Calculated properties

With binary-encounter-Bethe (BEB) theory on G0W0 levels//ωB97X-D3(BJ), we obtain for gaseous IrCl4 (name: iridium tetrachloride) (remark: not checked against measurements) a total electron-impact ionization cross section at 100 eV of 18.5 Å², a total electron-impact ionization cross section at 200 eV of 14.5 Å², a total electron-impact ionization cross section at 500 eV of 8.38 Å² and a total electron-impact ionization cross section at 1000 eV of 5.05 Å².
With binary-encounter-Bethe (BEB) theory on G0W0 levels//ωB97X-D3(BJ), we obtain for gaseous Si(nBu)Cl3 (name: butyltrichlorosilane) (remark: not checked against measurements) a total electron-impact ionization cross section at 100 eV of 23.3 Å², a total electron-impact ionization cross section at 200 eV of 18.1 Å², a total electron-impact ionization cross section at 500 eV of 10.4 Å² and a total electron-impact ionization cross section at 1000 eV of 6.22 Å².
Calculations on gaseous NbO(OMe)3 (name: trimethoxooxoniobium) with binary-encounter-Bethe (BEB) theory on G0W0 levels//ωB97X-D3(BJ) (remark: not checked against measurements) yield a total electron-impact ionization cross section at 100 eV of 20.4 Å², a total electron-impact ionization cross section at 200 eV of 17.0 Å², a total electron-impact ionization cross section at 500 eV of 10.3 Å² and a total electron-impact ionization cross section at 1000 eV of 6.33 Å².
With binary-encounter-Bethe (BEB) theory on G0W0 levels//ωB97X-D3(BJ), we obtain for gaseous GeMe3(NCO) (name: (isocyanato)trimethylgermane) (remark: not checked against measurements) a total electron-impact ionization cross section at 100 eV of 17.0 Å², a total electron-impact ionization cross section at 200 eV of 13.5 Å², a total electron-impact ionization cross section at 500 eV of 7.96 Å² and a total electron-impact ionization cross section at 1000 eV of 4.83 Å².
Calculations on gaseous SO2Cl (name: chlorodioxosulfur) with binary-encounter-Bethe (BEB) theory on G0W0 levels//ωB97X-D3(BJ) (remark: not checked against measurements) yield a total electron-impact ionization cross section at 100 eV of 8.66 Å², a total electron-impact ionization cross section at 200 eV of 7.19 Å², a total electron-impact ionization cross section at 500 eV of 4.36 Å² and a total electron-impact ionization cross section at 1000 eV of 2.67 Å².
Calculations on gaseous HfCl3(NSi2H6) (name: trichloro(disilylamido)hafnium) with binary-encounter-Bethe (BEB) theory on G0W0 levels//ωB97X-D3(BJ) (remark: not checked against measurements) yield a total electron-impact ionization cross section at 100 eV of 23.3 Å², a total electron-impact ionization cross section at 200 eV of 17.9 Å², a total electron-impact ionization cross section at 500 eV of 10.2 Å² and a total electron-impact ionization cross section at 1000 eV of 6.11 Å².
Calculations on gaseous ZnCl2(OMe2) (name: dichloro(dimethyl ether)zinc) with binary-encounter-Bethe (BEB) theory on G0W0 levels//ωB97X-D3(BJ) (remark: not checked against measurements) yield a total electron-impact ionization cross section at 100 eV of 16.4 Å², a total electron-impact ionization cross section at 200 eV of 13.6 Å², a total electron-impact ionization cross section at 500 eV of 8.48 Å² and a total electron-impact ionization cross section at 1000 eV of 5.31 Å².
With binary-encounter-Bethe (BEB) theory on G0W0 levels//ωB97X-D3(BJ), we obtain for gaseous Hf(SiCl3)Cl3 (name: trichloro(trichlorosilyl)hafnium) (remark: not checked against measurements) a total electron-impact ionization cross section at 100 eV of 25.6 Å², a total electron-impact ionization cross section at 200 eV of 19.6 Å², a total electron-impact ionization cross section at 500 eV of 11.2 Å² and a total electron-impact ionization cross section at 1000 eV of 6.71 Å².
Calculations on gaseous CHBr3 (name: tribromomethane) with binary-encounter-Bethe (BEB) theory on G0W0 levels//ωB97X-D3(BJ) (remark: not checked against measurements) yield a total electron-impact ionization cross section at 100 eV of 14.0 Å², a total electron-impact ionization cross section at 200 eV of 10.5 Å², a total electron-impact ionization cross section at 500 eV of 5.88 Å² and a total electron-impact ionization cross section at 1000 eV of 3.49 Å².
Calculations on gaseous GaCl2(OSiMe3) (name: dichloro(trimethylsiloxo)gallium) with binary-encounter-Bethe (BEB) theory on G0W0 levels//ωB97X-D3(BJ) (remark: not checked against measurements) yield a total electron-impact ionization cross section at 100 eV of 22.5 Å², a total electron-impact ionization cross section at 200 eV of 18.0 Å², a total electron-impact ionization cross section at 500 eV of 10.7 Å² and a total electron-impact ionization cross section at 1000 eV of 6.60 Å².
With binary-encounter-Bethe (BEB) theory on G0W0 levels//ωB97X-D3(BJ), we obtain for gaseous SiMe3F (name: fluorotrimethylsilane) (remark: not checked against measurements) a total electron-impact ionization cross section at 100 eV of 13.0 Å², a total electron-impact ionization cross section at 200 eV of 10.5 Å², a total electron-impact ionization cross section at 500 eV of 6.21 Å² and a total electron-impact ionization cross section at 1000 eV of 3.78 Å².
Calculations on gaseous GeH2(OMe)2 (name: dimethoxygermane) with binary-encounter-Bethe (BEB) theory on G0W0 levels//ωB97X-D3(BJ) (remark: not checked against measurements) yield a total electron-impact ionization cross section at 100 eV of 13.3 Å², a total electron-impact ionization cross section at 200 eV of 10.7 Å², a total electron-impact ionization cross section at 500 eV of 6.36 Å² and a total electron-impact ionization cross section at 1000 eV of 3.87 Å².